Within r2SCAN+rVV10, Sr<sub>2</sub>SnCl<sub>6</sub> (P-62m) is found to have a net spin moment of 0.0 Bohr magnetons per atom. CdI2-type HfTe<sub>2</sub> was studied in r2SCAN meta-GGA, where its formation energy equals -1.0 eV atom⁻¹. Within r2SCAN meta-GGA, ThSi (Fm-3m) is found to have an electrical resistivity due to phonon scattering at 300 K in the direction of highest conductivity, calculated with r²SCAN of 31.18 micro-ohm cm, a resistivity anisotropy ρ<sub>max</sub>/ρ<sub>min</sub> (r2SCAN) of 1, a phonon-limited resistivity at 77 K from the Ziman formula (r2SCAN) of 3.86 micro-ohm cm, a r2SCAN relative temperature coefficient of the electron-phonon resistivity, d(ln ρ)/dT, at 300 K of 0.38 % per K, a Drude momentum relaxation time at T = 300 K calculated with r²SCAN of 53.8 fs and a r2SCAN plasma frequency of 1.71 eV. Within HSE06 hybrid DFT, CaCdS<sub>2</sub> (P4/mmm) is found to have a volume of 22 Å3/atom. Within r2SCAN+rVV10, LaSbSe (I4/mmm) is found to have a volume of 28 Å3/atom. Within r2SCAN meta-GGA, GaGeVO<sub>6</sub> (C2) is found to have a formation energy of -2.1 eV atom⁻¹. Within r2SCAN meta-GGA, ZrTi2S6 (C2/m) is found to have an optical dielectric constant of 12.25. PbBiVO5 (C2/m) was studied in HSE06 hybrid DFT, where its calculated smallest direct band-gap energy E<sub>g</sub>,dir equals 3.92 eV. Within isotropic Eliashberg theory in PBEsol, CsCl-type LuCd is found to have an isotropic Migdal–Eliashberg critical temperature of 0.0 K. Li<sub>3</sub>SbS<sub>4</sub> (Pmn2<sub>1</sub>) was studied in rev-vdW-DF2, where its net spin moment equals 0.0 Bohr magnetons per atom. Within r2SCAN, for the best-conducting or the mean polarisation, YRu<sub>2</sub>OsB<sub>2</sub> (Cmmm) is found to have a lowest plasmon resonance energy (max-conductivity or avg. polarization) of 10.19 eV. Rb<sub>2</sub>CuRhBr<sub>6</sub> (I4) was studied in r2SCAN, of the electrons alone, where its refraction index equals 2.915 and its refractive index anisotropy (Δn) equals 0.684. Within r2SCAN+rVV10, RbWO2F2 (P4/mmm) (remark: the magnetic order is undecided) is found to have a maximum local magnetic moment of 0.38 Bohr magnetons, a magnetisation μ<sub>0M</sub> of 0.10 T, an abs(P(E<sub>F</sub>)) of 66 % and an energy advantage of parallel spin alignment over the best alternative arrangement of 0.0 meV per magnetic atom. Within r2SCAN+rVV10, demicheleite-(Cl) (BiSCl) (Pnma) (remark: without LO-TO splitting) is found to have a highest Γ-point phonon frequency of 298 1/cm. Within HSE06 hybrid DFT, Na<sub>3</sub>PO<sub>3</sub>S (R3c) is found to have a calculated energy gap of 5.2 eV. Within r2SCAN meta-GGA, Y<sub>4</sub>AsS<sub>3</sub> (I4/mmm) is found to have a formation energy of -2.2 eV atom⁻¹. CaBeZnAs2 (P3m1) (temperature: 300, grain: 50) was studied in Boltzmann equation in r2SCAN, where its Tr(κ<sub>L</sub>)/3 at 300 K from DFT (r2SCAN) and the Boltzmann transport equation equals 4.78 W/m·K, its minimum over directions of the lattice thermal conductivity κ<sub>l</sub> at 300 K from r2SCAN Boltzmann transport equals 3.04 W/m·K, its ratio of maximum to minimum directional lattice thermal conductivity at 300 K from the Boltzmann transport equation with the r2SCAN functional equals 1.86, its mean relative phonon linewidth at 300 K (BTE, r2SCAN) equals 2.3 %, its fraction of the phonon thermal conductivity carried by interband tunneling at 300 K (r2SCAN BTE) equals 2 % and its phonon thermal conductivity for 50 nm grains at 300 K calculated with r2SCAN equals 2.7 W/m·K. Within r2SCAN meta-GGA, VNiP (Pnma) is found to have a net spin moment of 0.0 Bohr magnetons per atom. Within r2SCAN meta-GGA, Cs<sub>3</sub>AuHg (R3c) is found to have a theoretical density of 4.47 g cm⁻³, a formation energy with respect to competing phases of 40 meV/atom, a cohesive energy of 1.40 eV atom⁻¹ and a total density of states (TDOS) at E<sub>F</sub> of 0.40 per eV per atom. Within DFT (PBE), InSn<sub>3</sub>Te<sub>4</sub> (Pm-3m) is found to have a theoretical density of 6.27 g cm⁻³, a formation energy with respect to competing phases of 22 meV/atom, a cohesive energy of 2.97 eV atom⁻¹ and a total density of states (TDOS) at E<sub>F</sub> of 0.30 per eV per atom. Within r2SCAN meta-GGA, LuVN<sub>2</sub> (P6<sub>3</sub>/mmc) is found to have a theoretical density of 9.92 g cm⁻³, a formation energy with respect to competing phases of 210 meV/atom and a cohesive energy of 6.15 eV atom⁻¹. Cu3Au-type MgPt<sub>3</sub> was studied in phonons alone in r2SCAN, at 300 K, where its r2SCAN electron mean free path at 300 K equals 6.4 nm. Within DFT (PBE), orthorhombic CsPt₂AuTe₄ (Cmmm) is found to have a formation energy of -0.4 eV atom⁻¹. Zr<sub>5</sub>Sn<sub>3</sub>N (P6<sub>3</sub>/mcm) was studied in r2SCAN meta-GGA, where its volume equals 20 Å3/atom. Within r2SCAN meta-GGA, KRu2As2 (I4/mmm) is found to have a volume of 22 Å3/atom. Within r2SCAN meta-GGA, SnAs<sub>3</sub> (R-3m) is found to have a net spin moment of 0.0 Bohr magnetons per atom. Within HSE06 hybrid DFT, CuPt-ordered In<sub>0.5</sub>Al<sub>0.5</sub>P is found to have a calculated smallest direct band-gap energy E<sub>g</sub>,dir of 2.45 eV. In experiments on In0.5Al0.5P (alloy, F-43m), the smallest direct gap is 2.61 eV (film, 6e+17 carriers per cm³, p-type cladding layer in laser structure, photoreflectance). Na<sub>2</sub>AuSb (Cmcm) was studied in r2SCAN+rVV10 with independent particles and r2SCAN+rVV10's gap, at long wavelengths, where its zero-frequency birefringence at the independent-particle level equals 1.826 and its long-wavelength refractive index (IPA) equals 3.91. Within an optimally tuned hybrid (PBE-based), Cs2AgBiCl6 double perovskite (Fm-3m) is found to have a tuned percentage of short-range HF exchange of 40.6 % and a spread Ω of the Wannier function used in the optimal tuning of 1.57 Å². Sr<sub>2</sub>Ge (Fm-3m) was studied in r2SCAN+rVV10, where its theoretical density equals 3.73 g cm⁻³, its formation energy with respect to competing phases equals 21 meV/atom and its cohesive energy equals 3.29 eV atom⁻¹. LuCuCd<sub>2</sub>Se<sub>4</sub> (Pnma) was studied in r2SCAN+rVV10, where its theoretical density equals 6.41 g cm⁻³, its formation energy with respect to competing phases equals 100 meV/atom and its cohesive energy equals 3.71 eV atom⁻¹. Within r2SCAN meta-GGA, monoclinic Na₃BaSrN (P2₁/m) is found to have a formation energy of -0.3 eV atom⁻¹.